Computed values

[PBEsol (partly with r2SCAN force constants) + T-matrix and Boltzmann transport] cubic diamond (carbon), argon in an interstitial position (Ar_i), zero net charge (remark: the same calculation in r2SCAN missed its lab check; from a small supercell, whose images affect the defect strongly): critical defect density nc for a 10% loss of lattice thermal conductivity (LTC) at 300 K = 1.5e+18 per cm³, critical defect density nc for a 50% loss of lattice thermal conductivity (LTC) at 300 K = 2.1e+19 per cm³